Task: estimate the DFT-r2SCAN result for the point defect Fe<sub>Co</sub> in tetragonal CoPt<sub>3</sub> (I4/mmm) (1-in-8 replacement).
Answer: substitution energy -0.6 eV